When HgZnS2(11-20) [R3m, no. 160] (film thickness 4.0 Å) is calculated with GGA-PBEsol, the mean distance to the closest neighbouring atom is 2.305 angstrom, the z_max − z_min of the slab's atomic positions is 2.574 angstrom and the minimum distance between any two atoms is 2.242 angstrom.
We ran GGA-PBEsol on AlGaB2P4 [P-42m, no. 111] (remark: doubtful) and found that its static k value is 12.0.
We ran PBE+D3(BJ) on MgZnCl4 [C2/m, no. 12] and found that its wavenumber of the lowest-lying optical phonon at the Brillouin zone centre (negative if imaginary) is 92.78 cm-1, its mean high-frequency relative permittivity is 3.215 and its static refractive index n(0) averaged over directions is 1.793.
We ran PBE+D3(BJ) on In4GaP5 [R3m, no. 160] and found that its mh* (harmonic average over directions) is 0.104 m_0.